Simulation summary

| compound | space group | system | lab value | theory | result |
|---|---|---|---|---|---|
| MnCo3 | P4/mmm | (110) surface | - | DFT-r2SCAN | γ<sub>surf</sub> 2.6 J/m² |
| Ti<sub>4</sub>Hg<sub>2</sub>BiAgO<sub>12</sub> | Immm, #71 | - | - | DFT-r2SCAN | r2SCAN electronic dielectric constant 8.08 |
| InTa<sub>6</sub>Sb | Pm-3, #200 | (211) surface plane | - | DFT-PBEsol | γ<sub>surf</sub> 2.1 J/m² |
| cubic antiperovskite Sr3SiO | Pm-3m | (100) surface | - | r2SCAN+rVV10 | γ<sub>surf</sub> 1.0 J/m² |
| Mg4SnGeS6 | P-3m1 | - | - | HSE06+D3 | total magnetic moment per atom 0.0 μ_B/atom |
| vanadium pentoxide (V<sub>2</sub>O<sub>5</sub>) | C2/m, #12 | - | V2O5 (Pmmn): formation enthalpy = -373 kcal/mol, or -2.31 eV/atom (298 K) | r2SCAN+U | formation energy from the elements -2.3 eV per atom |
| CsSrAsSe4 | P212121 | - | - | r2SCAN+rVV10 | atomic volume 32 Å3/atom |
| D022 tantalum trialuminide | - | - | formation enthalpy = -26.1 kcal/mol (298 K) | DFT-r2SCAN | formation energy from the elements -0.4 eV per atom |